DFT results

[PBEsol] C15 TaV2 (Fd-3m), neutral V vacancy, 24-atom cell, V-rich: E_form = 2.74 eV
[rSCAN] InGaAl2O6 (Cm): effective mass of electrons = 0.31 m_e
[LDA] Fe, slab cut parallel to the (0001) plane, ~10 Å thick (remark: doubtful): density of electronic states g(E) within roughly 0.2 eV on either side of the Fermi level = 1.657 states/eV per atom
[WC] Li9PN2 (R-3m): effective mass of electrons = 0.36 m_e
[PBE] CrB-type VB (001) (Cmcm), 10.4 Å thick layer: surface energy per unit area = 3.92 J m-2
[PBEsol] copper gallium aluminum oxide Cu2GaAlO4 (C2/m), Cd-on-Al substitution (Cd_Al), (10-10)-oriented, in-plane biaxial strain of +2.4%, 1 of 4 sites doped: lattice parameter a = 5.120 Å, lattice constant b = 2.979 Å, lattice parameter c = 11.62 Å, average bond length at the dopant site (6 nearest neighbors) = 2.173 Å, change in cell volume per atom = 3.210 %
[PBEsol] WCo2Ni2Si7 (R3m): lattice parameter a = 3.774 Å, lattice parameter c = 38.25 Å
[SCAN] barium strontium titanium oxide Ba2SrTi3O9 (Pm): calculated largest energy gap near the Fermi level = 2.604 eV, calculated energy gap between occupied and unoccupied states = 2.604 eV
[r²SCAN] Mg4SeTe3 (P3m1), neutral Mg vacancy (V_Mg) (site 3 of 4), 32-atom supercell, -1% in-plane biaxial strain, (0001)-oriented in the ordered crystal's frame, pure-element reservoirs (remark: doubtful: it includes the strain energy of another functional's geometry): E_form = 5.02 eV
[LDA] zirconium molybdenum carbide Zr3MoC4 (R-3m): density of electronic states g(E) within roughly 0.4 eV on either side of the Fermi level = 0.275 states/eV per atom
[PET-MAD-S 1.6 (machine-learned potential)] Ag (111), 12.0 Å thick layer: surface energy per unit area = 0.92 J m-2; vs experiment: Ag (Fm-3m): mean surface energy = 1.14 J/m² (crystal-vapour)
[PBEsol] zirconium molybdenum nitride ZrMoN2 (P-6m2), neutral Zr-on-Mo antisite defect (Zr_Mo), 36-atom supercell: density of electronic states g(E) within roughly 0.4 eV on either side of the Fermi level = 0.248 states/eV per atom